First-principles data

Calculations on the scandium ruthenium cobalt carbide ScRuCo₂C [#123] (+2% isotropic strain within the (001) plane) with HSE06 (remark: doubtful) yield a lowest ω_opt(Γ) (< 0 if imaginary) of 159.9 1/cm.

With PBEsol, we obtain for the Nb-Ru-Al compound NbRu₂Al [#225] (+0.5% isotropic strain within the (001) plane) a lowest ω_opt(Γ) (< 0 if imaginary) of 198.4 1/cm.

Calculations on HgSb₂Se₂Cl₂ [#12] with PBEsol yield a lowest ω_opt(Γ) (< 0 if imaginary) of 21.39 1/cm.

With r2SCAN+rVV10, we obtain for ZnPbSSe [#186] (at 2 gigapascals) a lowest ω_opt(Γ) (< 0 if imaginary) of 21.35 1/cm.

With SevenNet-0 (machine-learned potential), we obtain for BaIn2 [Fd-3m] a lowest ω_opt(Γ) (< 0 if imaginary) of 38.90 1/cm.

With SevenNet-l3i5 (machine-learned potential), we obtain for Ga₂InN₂As [#156] ((10-10) in-plane biaxial strain of +3.6%, no out-of-plane cell relaxation) a lowest ω_opt(Γ) (< 0 if imaginary) of 58.24 1/cm.

Calculations on ordered AlP₀.₅Sb₀.₅ [#26] (at 4 gigapascals) with PBEsol yield a lowest ω_opt(Γ) (< 0 if imaginary) of 42.80 1/cm, a mean κ_lat (T = 300 K) of 19.56 W/m·K and a mean κ_lat of the monoisotopic crystal at T = 300 K of 19.79 W/m·K.

With PET-OMat-S (machine-learned potential), we obtain for the Pd-Tl compound Pd₂Tl₃ [#164] a lowest ω_opt(Γ) (< 0 if imaginary) of 48.67 1/cm.